Computed values

formula  system  functional  remark  result
wurtzite AlN with Zn on 12.5% of the cation sites and Sn on 12.5% of the cation sites  stress-free, one quasi-random Al36Zn6Sn6N48 cell, uniform polarization reversal through the layered hexagonal structure  LDA  not checked against measurements  switching barrier 247.8 meV per formula unit; energy of the reversed state relative to the start, with the dopants left in place -6.6 meV per formula unit; spontaneous polarization (half the charge switched along c) 132.1 μC/cm²
HfO2 (polar orthorhombic Pca2₁) doped with La on 6.25% of the cation sublattice and charge-balanced by vacancies on 1.56% of O sites  uniform switching through the tetragonal structure, (001) film, ε_biax = -3%, one quasirandom Hf30La2O63 cell  LDA  not checked against measurements; the tetragonal structure is distorted  switching barrier 71.2 meV per formula unit; energy of the reversed state relative to the start, with the dopants left in place 52.4 meV per formula unit; spontaneous polarization (half the charge switched along c) 57.0 μC/cm²
wurtzite Al0.75Sc0.25N doped with Zr (6.25% of cation sites), charge-compensated by cation vacancies (2.08% of cation sites)  (0001)-oriented film at -1% biaxial strain, single Al32Sc12Zr3N48 special quasirandom structure, lowest unconstrained polarization-switching path found for 48 formula units  r2SCAN+rVV10  not checked against measurements  switching barrier 64.5 meV per formula unit
GaN (wurtzite), Zn content 8.33% and Zr content 8.33% of cation sites  (0001)-oriented film at 0% biaxial strain, single Ga40Zn4Zr4N48 special quasirandom structure, lowest unconstrained polarization-switching path found for 48 formula units  r2SCAN  not checked against measurements  switching barrier 97.5 meV per formula unit
AlN (wurtzite), Mg content 8.33% and Hf content 8.33% of cation sites  (0001)-oriented film at +3% biaxial strain, single Al40Mg4Hf4N48 special quasirandom structure, lowest unconstrained polarization-switching path found for 48 formula units  r2SCAN  not checked against measurements  switching barrier 64.2 meV per formula unit
polar orthorhombic (Pca21) ZrO2 with Ba on 3.12% of the cation sites and W on 3.12% of the cation sites  stress-free, one quasi-random Zr30BaWO64 cell, uniform polarization reversal with the polar and spacer layers swapping roles  r2SCAN+rVV10  not checked against measurements  switching barrier 30.7 meV per formula unit; energy of the reversed state relative to the start, with the dopants left in place 0.3 meV per formula unit; spontaneous polarization (half the charge switched along c) 52.3 μC/cm²
wurtzite ZnS with Cd on 50% of the cation sites  stress-free, one quasi-random Zn24Cd24S48 cell, lowest unconstrained path found for polarization reversal in 48 formula units  PBEsol  not checked against measurements  switching barrier 70.6 meV per formula unit
Al0.67Sc0.33N (wurtzite), Mg content 4.17% and Hf content 4.17% of cation sites  zero stress, one Al28Sc16Hf2Mg2N48 SQS supercell, coherent switching path through the planar layered-hexagonal structure  r2SCAN+rVV10  not checked against measurements; probably an upper bound  switching barrier 52.9 meV per formula unit
polar orthorhombic (Pca21) ZrO2 with Sc on 12.5% of the cation sites and compensating vacancies on 3.12% of the O sites  (111) film at 0% biaxial strain, one quasi-random Zr28Sc4O62 cell, uniform polarization reversal with oxygen crossing the cation planes, through Pbcm  r2SCAN  not checked against measurements; the polar phase is strongly distorted  switching barrier 172.6 meV per formula unit; energy of the reversed state relative to the start, with the dopants left in place 12.4 meV per formula unit; spontaneous polarization (half the charge switched along c) 75.1 μC/cm²
GaN (wurtzite), Mg content 16.7% and Si content 16.7% of cation sites  (0001)-oriented film at -2% biaxial strain, single Ga32Mg8Si8N48 special quasirandom structure, lowest unconstrained polarization-switching path found for 48 formula units  PBEsol  not checked against measurements  switching barrier 106.5 meV per formula unit
Hf0.5Zr0.5O2 (polar orthorhombic Pca2₁) doped with Eu on 6.25% of the cation sublattice and charge-balanced by vacancies on 1.56% of O sites  cell relaxed to zero stress, single Hf15Zr15Eu2O63 SQS, lowest-energy polarization inversion path found with no imposed uniformity, 32 f.u.  r2SCAN  not checked against measurements  switching barrier 41.0 meV per formula unit
Hf0.5Zr0.5O2:(La,Ta) in the polar Pca2₁ phase, on 6.25% and 6.25% of cation sites respectively  (001) epitaxial film, biaxial strain of 0%, alloy modelled by one Hf14Zr14La2Ta2O64 SQS, spatially uniform switching by oxygen transit through the metal planes, via Pbcm  r2SCAN  not checked against measurements  switching barrier 152.6 meV per formula unit; energy of the reversed state relative to the start, with the dopants left in place 0.3 meV per formula unit; spontaneous polarization (half the charge switched along c) 70.0 μC/cm²